Computed values

| compound | system | method | remark | result |
|---|---|---|---|---|
| aqueous cleavage of the Si-O bond of SiF3-OH by OH⁻ | 3 further explicit waters, etchant at 1 mol/L, an alternative to the lowest path found, associative path | LC-ωPBE-D3(BJ)/SMD//B3LYP-D4 | this method missed its lab check | Gibbs energy barrier at 25 °C (largest rise from the reactants or any minimum reached first) 61.1 kJ/mol |
| a-Ga$_{2}$O$_{3}$ | O atom (neighbours Ga at 1.84 Å (which has 4 O), Ga at 1.90 Å (4 O), Ga at 2.01 Å (5 O); 3.74 Å from the defect) at interstitial H (charge -1; as H on metal; nearest metals Ga at 1.5 Å, Ga at 1.9 Å, Ga at 2.9 Å, Ga at 3.2 Å and Ga at 3.3 Å) | HSE06 on r2SCAN geometries | such values missed their lab check; a learned potential made the glass; usually not the lowest form at this charge | quadrupole coupling C_Q of ¹⁷O 4.59 MHz; field-gradient asymmetry η 0.60 |